Within r2SCAN-L, GaAlB2N4 (R3m) (at 9 GPa) is found to have a volume of 8.1 Å³/atom. BiSbTe<sub>2</sub>Br<sub>2</sub> (Pm) was studied in rVV10, where its mean electron mass equals 0.18 m_e. Within GAM, CaTlO<sub>6</sub>I (P312) is found to have a lowest optical phonon at the zone centre (negative if imaginary) of 59.59 cm⁻¹, a mean electronic relative permittivity of 3.917 and a long-wavelength refractive index (mean over directions) of 1.979. Within GGA-PBEsol, BeZn<sub>5</sub>O<sub>6</sub> (P31m) is found to have a longitudinal speed of sound in a polycrystal of 6.317 km/s, a transverse speed of sound in a polycrystal of 3.024 km/s and an elastic Debye temperature of 458.4 K. CoSnPb (Ima2) was studied in SCAN+rVV10, where its volume equals 18.9 Å³/atom. Within vdW-DF3-opt1, CaSnPbTe<sub>3</sub> (Imm2) (remark: doubtful: it includes the strain energy of another functional's geometry) is found to have an energy of mixing from CaPb2Te3 and CaSn2Te3 in the Immm structure of 1.265 meV/atom. Within r²SCAN, K2LiGaF6 (Fm-3m) is found to have an energy of formation of -3.12 eV/atom. Sr<sub>2</sub>RuHgO<sub>6</sub> (C2/m) (at the lattice parameters of Sr<sub>2</sub>RuZnO<sub>6</sub>) was studied in HSE, where its largest spin moment on one atom equals 1.173 μB. ordered InP<sub>0.875</sub>As<sub>0.125</sub> (R3m) was studied in r2SCAN+D4, where its mean electron mass equals 0.06 m_e. MgZn2O3 (I-4m2) (+2% biaxial strain in the (001) plane) was studied in PET-OMat-S (machine-learned potential), where its volume equals 12.5 Å³/atom. Within HSE, In<sub>7</sub>P<sub>5</sub>As<sub>2</sub> (R3m) is found to have a theoretical smallest direct gap of 0.884 eV. Within DD-r2SCANH, InGaAl2P4 (P-42m) (+1.6% uniaxial strain along [001]) is found to have a theoretical smallest direct gap of 2.334 eV. ZrMo3S5Te3 (P3m1) was studied in rVV10, where its bulk modulus equals 47 GPa. ordered Ge<sub>0.5</sub>Sn<sub>0.5</sub>S (Amm2) was studied in LDA (VWN), where its theoretical smallest direct gap equals 0.702 eV. Within r²SCAN, gray tin (Sn) (under an applied pressure of 2 GPa) is found to have a density of states within about 0.2 eV of the Fermi level of 0.019 states/eV per atom. Within LDA (VWN), MoMn<sub>2</sub>Al (Fm-3m) is found to have a density of states within about 0.2 eV of the Fermi level of 1.375 states/eV per atom, a mean Fermi velocity of 1.777 10⁵ m/s and a largest spin moment on one atom of 0.000 μB. Within r²SCAN, MgCdZn<sub>2</sub>Te<sub>2</sub>S<sub>2</sub> (Cm) is found to have a static permittivity of 9.5. Mg<sub>4</sub>Mn<sub>4</sub>Si<sub>3</sub>Ge (I4mm) was studied in rev-vdW-DF2 (remark: not the ground state), where its net moment equals 0.61 μB/atom. Hf<sub>2</sub>NbCN (R3m) was studied in vdW-DF-cx, where its density of states within about 0.2 eV of the Fermi level equals 0.289 states/eV per atom. Within r²SCAN, In<sub>3</sub>GaAlSb<sub>5</sub> (R3m) (applied [0001]–[1-100] shear of +4.5%) is found to have a mean distance to the nearest neighbour of 2.728 Å, a shortest distance from Sb to its first shell of neighbours of 2.659 Å and a longest distance from Sb to its first shell of neighbours of 2.842 Å. Bi3SbS4Br4 (P1) (+2.4% biaxial strain in the (100) plane) was studied in SevenNet-0+D3(BJ) (machine-learned potential) (remark: without LO-TO splitting), where its top optical phonon equals 297 cm-1. Ca<sub>2</sub>AgAu (Fm-3m) was studied in r²SCAN, where its density equals 6.608 g/cm³, its mean distance to the nearest neighbour equals 3.155 Å, its lattice constant a equals 7.287 Å and its mean distance from the Ag site to its 8 nearest neighbours equals 3.155 Å. K<sub>3</sub>RbMg<sub>4</sub>Bi<sub>4</sub> (I4mm) was studied in r²SCAN, where its mean electron mass equals 0.10 m_e. Ca2ZrSnN4 (P2/m) (at 4 GPa) was studied in HSE, where its theoretical band gap equals 2.19 eV. Zn2SSe (P3m1) (at 4 GPa) was studied in DFT-LDA, where its theoretical smallest direct gap equals 1.808 eV. Y<sub>2</sub>ScInN<sub>4</sub> (Pmm2) was studied in r²SCAN, where its mean electron mass equals 0.32 m_e. Cd<sub>2</sub>Al<sub>2</sub>O<sub>5</sub> (Ima2) (at the lattice parameters of Ca<sub>2</sub>Al<sub>2</sub>O<sub>5</sub>) was studied in DD-r2SCANH, where its theoretical smallest direct gap equals 3.526 eV. Ti<sub>4</sub>AuAg (P4/mmm) was studied in r²SCAN, where its density of states within about 0.2 eV of the Fermi level equals 0.491 states/eV per atom. Within GGA-PBEsol, LaYCu<sub>2</sub>Ge<sub>2</sub> (P-3m1) is found to have a density of states within about 0.2 eV of the Fermi level of 0.314 states/eV per atom, a shear modulus (Hill average) of 57.04 GPa, a Young's modulus (Hill average) of 141.9 GPa, an elastic constant C11 of 195.1 GPa, an elastic constant C12 of 54.72 GPa and an elastic constant C13 of 62.53 GPa. Within DFT-LDA, CuPt<sub>4</sub> (I4/m) (+1.6% (001) biaxial strain) is found to have a density of states within about 0.2 eV of the Fermi level of 1.203 states/eV per atom, an energy relative to the unstrained cell of 4.203 meV/atom and a mean in-plane stress, positive in tension of 2.847 GPa. Within r²SCAN, FrYSe<sub>2</sub> (R-3m) (uniaxial strain ε = +0.8% along [11-20]) is found to have a lowest optical phonon at the zone centre (negative if imaginary) of 47.20 cm⁻¹. Within PET-MAD-S 1.6 (machine-learned potential), Rb<sub>2</sub>LiLuF<sub>6</sub> (Fm-3m) is found to have a volume of 15.0 Å³/atom.